Within r2SCAN molecular dynamics, the recoil ejection of SiF from the surface of H/Si(111) (initially one H atop each surface Si) with 0.9 × 10¹⁴ cm⁻² of the H replaced by F (single 8.119 eV recoil event, entire SiF fragment knocked perpendicularly away from the surface, initially held by 3 Si–Si bonds with its Si atom 1.63 Å lower than the highest atom, lateral cell area 1.15 nm², 0 K) is found to have an Ek of SiF normal to the surface (t = 10.3 fs) of 6.93 eV, an Ek of SiF normal to the surface (t = 19.3 fs) of 4.92 eV, an Ek of SiF normal to the surface (t = 32.8 fs) of 2.72 eV, an Ek of SiF normal to the surface (t = 49.3 fs) of 1.87 eV, an Ek of SiF normal to the surface (t = 68.8 fs) of 1.29 eV and an Ek of SiF normal to the surface (t = 92.8 fs) of 0.87 eV.